First-principles data

r2SCAN+rVV10 gives a gain peak (mostly the antisymmetric C-H stretch of CH3 bonded to Si) in the infrared difference spectrum (after less before, reacting groups only, field normal to the surface, 20 cm-1 line width) of the step N-H* + SiMe3(NMe2) → N-SiMe3* + HNMe2 on Si(100)-2×1 saturated with one NH2 and one H per dimer (NH2 groups aligned on one side of the row) (A_cell = 1.2 nm²) (remark: not checked against measurements; the product may have lower forms) an integrated absorption intensity A gained per cell, as for one IR line of equal height of 14 km/mol.